DFT results

When hexagonal graphite (C) (under biaxial strain of -1.6% in the (0001) plane) is calculated with rev-vdW-DF2, the out-of-plane strain ε⊥ for the (0001) orientation is -0.335 %.

When HfTiBN (R3m) (-0.5% biaxial strain in the (0001) plane) is calculated with GGA-PBE, the out-of-plane strain ε⊥ for the (0001) orientation is 0.332 %.

We ran GGA-PBEsol on Ca3Ag3PAs2 (P-6) (under biaxial strain of +2.4% in the (0001) plane) and found that its out-of-plane strain ε⊥ for the (0001) orientation is -1.732 %.

When W3ReS4Se4 (P3m1) (under biaxial strain of +2% in the (0001) plane) is calculated with r²SCAN+D3(BJ), the out-of-plane strain ε⊥ for the (0001) orientation is -1.073 %.

We ran PBE+D3(BJ) on 2H-WSe2 (P6_3/mmc) (under biaxial strain of +2.4% in the (0001) plane) and found that its out-of-plane strain ε⊥ for the (0001) orientation is -0.894 %.

When TlBiS2 (R-3m) (-0.75% biaxial strain in the (0001) plane) is calculated with GGA-PBE, the out-of-plane strain ε⊥ for the (0001) orientation is 0.720 %.

When InGaO3 (R3c) (under biaxial strain of +0.8% in the (0001) plane) is calculated with GGA-PBEsol, the out-of-plane strain ε⊥ for the (0001) orientation is -0.695 %.

When Li16TaNbP8O (R3) (under biaxial strain of +1% in the (0001) plane) is calculated with GGA-PBEsol, the out-of-plane strain ε⊥ for the (0001) orientation is -0.630 %.

We ran GGA-PBE on RuCo3Si4 (R3) (under biaxial strain of -1.5% in the (0001) plane) and found that its out-of-plane strain ε⊥ for the (0001) orientation is 1.215 %.

When 4H-Ge (P6_3/mmc) (under biaxial strain of -1.2% in the (0001) plane) is calculated with GGA-PBE, the out-of-plane strain ε⊥ for the (0001) orientation is 0.432 %.

When Sc2Nb2CN3 (R-3m) (-3% biaxial strain in the (0001) plane) is calculated with GGA-PBEsol, the out-of-plane strain ε⊥ for the (0001) orientation is 2.115 %.

We ran GGA-PBE on Zr3Mo3Bi2 (R32) (under biaxial strain of -3% in the (0001) plane) and found that its out-of-plane strain ε⊥ for the (0001) orientation is 3.724 %.

We ran GGA-PBE on EuPbS2 (R-3m) (under biaxial strain of -3% in the (0001) plane) and found that its out-of-plane strain ε⊥ for the (0001) orientation is 2.853 %.

When Li4NCl (R-3m) (under biaxial strain of -3% in the (0001) plane) is calculated with GGA-PBEsol, the out-of-plane strain ε⊥ for the (0001) orientation is 1.275 %.

When MoWN2 (P-6m2) (under biaxial strain of -1% in the (0001) plane) is calculated with GGA-PBEsol, the out-of-plane strain ε⊥ for the (0001) orientation is 0.686 %.

When TlGaSeTe (P-6m2) (under biaxial strain of -3% in the (0001) plane) is calculated with PBE+D3(BJ), the out-of-plane strain ε⊥ for the (0001) orientation is 2.322 %.